| Formula | Space group | Case | Functional | Theoretical band gap Eg [eV] |
|---|---|---|---|---|
| In₂Al₂N₃As | Pmm2 | constrained to the Ga₂Al₂N₃As lattice | mTASK | 0.00 |
| Mg2Au4Se3S5 | P1 | - | hybrid DFT (HSE06) | 1.13 |
| YScF₆ | Fm-3m | - | DD-r2SCANH | 13.36 |
| zinc silicon nitride | R3m | under 10 GPa | DSH | 2.59 |
| ordered Mg₀.₇₅Zn₀.₂₅O | Cmmm | - | DD-r2SCANH | 6.82 |
| ordered Ga₀.₆₂₅Al₀.₃₇₅As | R3m | - | hybrid DFT (HSE06) | 1.63 |
| Zn3Al | P63/mmc | - | r2SCAN+SOC | 0.00 |
| Zr2CuGe | P4/mmm | on the lattice of Ti2CuGe | HSEsol | 0.00 |